Simulation summary

According to r²SCAN+rVV10, a free-standing (101) film of 6 cation layers cut from tetragonal (P42/nmc) ZrO2 (indexed on a 3.6 × 3.6 × 5.2 Å cell, bare, doped with 1 Ge for Zr per 45 Å² cell, dopants in the outermost cation layer) (remark: not checked against measurements) has a mean change on doping in the bond vectors of cation layer 1 (counted from the face near the dopants) of 0.38 Å, a mean change on doping in the bond vectors of cation layer 2 (counted from the face near the dopants) of 0.20 Å, a mean change on doping in the bond vectors of cation layer 3 (counted from the face near the dopants) of 0.06 Å, a mean change on doping in the bond vectors of cation layer 4 (counted from the face near the dopants) of 0.02 Å, a mean change on doping in the bond vectors of cation layer 5 (counted from the face near the dopants) of 0.01 Å and a mean change on doping in the bond vectors of cation layer 6 (counted from the face near the dopants) of 0.01 Å. At the r²SCAN+rVV10 level, an isolated slab with 6 metal-atom layers built from bulk P42/nmc HfO2 in the (101) orientation (indexing cell: 3.6 × 3.6 × 5.2 Å, surfaces: bare, defects per 45 Å² cell: 1 Be_Hf and 1 V_O, dopant position: second cation layer) (remark: not checked against measurements; the doped film is only metastable) shows a mean change on doping in the bond vectors of cation layer 1 (counted from the face near the dopants) of 0.54 Å, a mean change on doping in the bond vectors of cation layer 2 (counted from the face near the dopants) of 0.56 Å, a mean change on doping in the bond vectors of cation layer 3 (counted from the face near the dopants) of 0.25 Å, a mean change on doping in the bond vectors of cation layer 4 (counted from the face near the dopants) of 0.09 Å, a mean change on doping in the bond vectors of cation layer 5 (counted from the face near the dopants) of 0.02 Å and a mean change on doping in the bond vectors of cation layer 6 (counted from the face near the dopants) of 0.02 Å. At the r²SCAN+rVV10 level, a freestanding Ga2O3 membrane with (100) faces and 6 cation layers, taken from the β polymorph (C2/m) (indexed on a 12.2 × 3.0 × 5.8 Å cell, 2×1 cell, bare, doped with 1 Mg for Ga and 1 interstitial H per 35 Å² cell, dopants in the outermost cation layer) (remark: not checked against measurements) shows a mean change on doping in the bond vectors of cation layer 1 (counted from the face near the dopants) of 0.25 Å, a mean change on doping in the bond vectors of cation layer 2 (counted from the face near the dopants) of 0.03 Å, a mean change on doping in the bond vectors of cation layer 3 (counted from the face near the dopants) of 0.01 Å, a mean change on doping in the bond vectors of cation layer 4 (counted from the face near the dopants) of 0.00 Å, a mean change on doping in the bond vectors of cation layer 5 (counted from the face near the dopants) of 0.00 Å and a mean change on doping in the bond vectors of cation layer 6 (counted from the face near the dopants) of 0.00 Å. At the r²SCAN+rVV10 level, a Pca2_1 Hf0.5Zr0.5O2 (001) slab in vacuum (6 cation layers) (P along c, Hf/Zr alternating planes, 1×2, +P face capped with 2 OH⁻ and −P face with 2 H⁺, 2×Y_Hf and 1×V_O per 53 Å² cell, dopants in the topmost cation layer at the OH⁻-capped +P face) (remark: not checked against measurements; includes a lasting rearrangement of the host) shows a mean change on doping in the bond vectors of cation layer 1 (counted from the polarization's positive face) of 0.52 Å, a mean change on doping in the bond vectors of cation layer 2 (counted from the polarization's positive face) of 0.21 Å, a mean change on doping in the bond vectors of cation layer 3 (counted from the polarization's positive face) of 0.06 Å, a mean change on doping in the bond vectors of cation layer 4 (counted from the polarization's positive face) of 0.02 Å, a mean change on doping in the bond vectors of cation layer 5 (counted from the polarization's positive face) of 0.01 Å and a mean change on doping in the bond vectors of cation layer 6 (counted from the polarization's positive face) of 0.00 Å.